We ran r2SCAN+rVV10 on the reaction Ge2H5* + H* → GeH2* + GeH4(g) (elimination from an adsorbed fragment; the group's GeH3 leaves with the other site's H, and its Ge atom bonds to that site) at two bonded surface atoms (Si-Ge2H5 and Si-H) on otherwise H-covered Si(110) (1.25 nm² cell) (remark: the saddle covers only part of the step) and found that its saddle-point distance R(Ge···H) of the bond formed in the reaction is 1.61 Å, its saddle-point distance R(Ge···Si) of the bond formed in the reaction is 3.18 Å, its Ge-Ge distance at the transition state (a bond that the reaction breaks) is 3.59 Å and its TS bond length of the scissile Si-H bond is 1.89 Å.
When the etch step (*Ge)GeH2(OH) → *GeH + GeH(OH)(g) (GeH(OH) leaving) on H/Ge(111) at a coverage of one H on every top-layer Ge atom (1.25 nm² cell) is calculated with r2SCAN+rVV10, the Ge-H distance at the transition state (a bond that the reaction forms) is 2.48 Å, the scissile Ge–H bond length in the transition structure is 1.54 Å, the TS bond distance of the Ge–Ge bond cleaved in the reaction is 2.71 Å and the transition-state imaginary frequency ν‡ (lower limit) is 610 cm⁻¹.